a 2-atom Fe cluster on TiN(111) capped by 1 ML O occupying the N sites of the following layer (lowest form found, unreacted with the surface) was studied in RPBE (remark: the same calculation in r2SCAN+rVV10 missed its lab check; an idealized termination), where its binding energy per atom against isolated adatoms (positive if bound) equals -0.17 eV, its energy to detach one atom as an isolated adatom equals -0.33 eV, its energy per atom relative to the bulk metal equals 2.13 eV and its binding energy per atom against free atoms (positive if bound) equals 2.14 eV. Within rev-vdW-DF2, 2-atom Ir cluster on H-covered Si(100)-(2×1), each dimer atom bearing one H (lowest form found, including any reaction with the surface) (remark: the same calculation in r2SCAN+rVV10 missed its lab check; an atom lies within the surface; the lowest form lies wholly beneath the top layer; it reacts with the surface, and a lower structure may well be missing) is found to have a binding energy per atom against isolated adatoms (positive if bound) of 0.27 eV. Within r2SCAN+rVV10, Zn_4 cluster on uncovered β-Si3N4(0001) (lowest form found, unreacted with the surface) (remark: this method missed its lab check; the intact adatom is only metastable; the surface is metastable, as it has a lower form) is found to have a binding energy per atom against isolated adatoms (positive if bound) of 0.16 eV and an energy to detach one atom as an isolated adatom of -0.67 eV. a 2-atom Co cluster on hydroxylated monoclinic HfO2(-111), with 2.3 terminal OH and 2.3 bridging OH per nm² (lowest form found, unreacted with the surface) was studied in rev-vdW-DF2 (remark: the same calculation in r2SCAN+rVV10 missed its lab check), where its binding energy per atom against isolated adatoms (positive if bound) equals 0.28 eV, its energy to detach one atom as an isolated adatom equals 0.55 eV, its energy per atom relative to the bulk metal equals 2.49 eV and its binding energy per atom against free atoms (positive if bound) equals 2.68 eV. Within rev-vdW-DF2, the Re_4 cluster on α-cristobalite SiO2(101) (2.4 OSiMe3/nm², 2.4 OH/nm²) (lowest form found, unreacted with the surface) (remark: the same calculation in r2SCAN+rVV10 missed its lab check; an atom lies within the surface; may include a change of the surface itself; rests on an intact structure that is metastable against reacting with the surface) is found to have a binding energy per atom against isolated adatoms (positive if bound) of 3.59 eV. Within RPBE, a 2-atom Ti cluster on Rh(111) (lowest form found, unreacted with the surface) (remark: the same calculation in r2SCAN+rVV10 missed its lab check; rests on an intact structure that is metastable against reacting with the surface) is found to have a binding energy per atom against isolated adatoms (positive if bound) of -0.11 eV, an energy to detach one atom as an isolated adatom of -0.22 eV, an energy per atom relative to the bulk metal of -0.99 eV and a binding energy per atom against free atoms (positive if bound) of 5.80 eV. Mn3 cluster adsorbed on clean NiAl(110) (lowest form found, unreacted with the surface) was studied in r2SCAN+rVV10 (remark: this method missed its lab check), where its binding energy per atom against isolated adatoms (positive if bound) equals 0.05 eV, its energy to detach one atom as an isolated adatom equals 0.13 eV and its binding energy per atom against free atoms (positive if bound) equals 2.97 eV. Within RPBE, a 4-atom niobium cluster adsorbed on θ-TaN(0001) whose next N sites are all filled by NH (lowest form found, unreacted with the surface) (remark: the same calculation in r2SCAN+rVV10 missed its lab check; a larger cell may hold a lower, longer shape; rests on an intact structure that is metastable against reacting with the surface; an idealized termination) is found to have a binding energy per atom against isolated adatoms (positive if bound) of 0.03 eV, an energy to detach one atom as an isolated adatom of 1.09 eV, an energy per atom relative to the bulk metal of 1.95 eV, a binding energy per atom against free atoms (positive if bound) of 4.44 eV and an energy to split into adsorbed clusters of 2 and 2 atoms of 1.09 eV. Within RPBE, a 3-atom Sb cluster on Al(111) (lowest form found, unreacted with the surface) (remark: the same calculation in r2SCAN+rVV10 missed its lab check) is found to have a binding energy per atom against isolated adatoms (positive if bound) of -0.18 eV, an energy to detach one atom as an isolated adatom of -0.19 eV and a binding energy per atom against free atoms (positive if bound) of 2.66 eV. cluster of 5 Mn atoms on Ag(111) (lowest form found, unreacted with the surface) was studied in r2SCAN+rVV10 (remark: this method missed its lab check), where its binding energy per atom against isolated adatoms (positive if bound) equals 0.48 eV, its energy to detach one atom as an isolated adatom equals 0.77 eV, its binding energy per atom against free atoms (positive if bound) equals 2.50 eV and its energy to split into adsorbed clusters of 3 and 2 atoms equals 1.13 eV. Within RPBE, a 2-atom Sn cluster on Ir(111) (lowest form found, unreacted with the surface) (remark: the same calculation in r2SCAN+rVV10 missed its lab check) is found to have a binding energy per atom against isolated adatoms (positive if bound) of 0.03 eV, an energy to detach one atom as an isolated adatom of 0.05 eV and a binding energy per atom against free atoms (positive if bound) of 4.10 eV.